Computed values

compound, symmetry, case, theory, DOS within ~0.4 eV of E_F [states/eV per atom]
VMoN₂, "P-6m2, #187", "point defect Ta_V, 1 out of 9", r2SCAN, 0.451